Calculated properties

CdBiSb (space group P1), (100) surface / r²SCAN / H adsorption energy (r2SCAN) 0.40 eV / S adsorption energy (r2SCAN) -0.63 eV / E_ads(H) − E_ads(S) (r2SCAN) 1.03 eV
LaMo6Se8 (space group R-3), (11-20) surface / r²SCAN / H adsorption energy (r2SCAN) 0.21 eV / DFT-r2SCAN OH adsorption energy -0.956 eV / r2SCAN adsorption energy of H relative to that of OH 1.17 eV
CO5Ti4(001) surface (space group No. 12), slab: large / r²SCAN / H adsorption energy (r2SCAN) -0.71 eV
AlC3Nb4 MAX phase(10-10) surface / r²SCAN / H adsorption energy (r2SCAN) -0.64 eV
N2NbZr(10-14) surface (space group No. 166) / r²SCAN / H adsorption energy (r2SCAN) -0.30 eV / DFT-r2SCAN OH adsorption energy -1.678 eV / r2SCAN adsorption energy of H relative to that of OH 1.38 eV
HfTa3C2 (space group P-3m1), (0001) surface / r²SCAN / H adsorption energy (r2SCAN) -1.468 eV
Ca3Pd2AsP2 (space group Cmcm), (001) surface / r²SCAN / H adsorption energy (r2SCAN) -0.57 eV / DFT-r2SCAN CO adsorption energy -1.52 eV / r2SCAN adsorption energy of H relative to that of CO 0.95 eV
Ag2Si2Sm(112) surface (space group No. 139) / r²SCAN / H adsorption energy (r2SCAN) -0.38 eV / DFT-r2SCAN OOH adsorption energy 2.27 eV / r2SCAN adsorption energy of H relative to that of OOH -2.65 eV
Ce2MgNi2 (space group P4/mbm), (001) surface / r²SCAN / H adsorption energy (r2SCAN) -0.67 eV
Ni3O4(201) surface (space group No. 65) / r²SCAN / H adsorption energy (r2SCAN) -1.54 eV / S adsorption energy (r2SCAN) 0.55 eV / E_ads(H) − E_ads(S) (r2SCAN) -2.09 eV
Nb4RuTa4 (space group No. 139) / r²SCAN / H adsorption energy (r2SCAN) -1.089 eV
Ga2Pd2Sm(001) surface (space group No. 139) / r²SCAN / H adsorption energy (r2SCAN) -0.43 eV / DFT-r2SCAN CO adsorption energy -2.078 eV / r2SCAN adsorption energy of H relative to that of CO 1.65 eV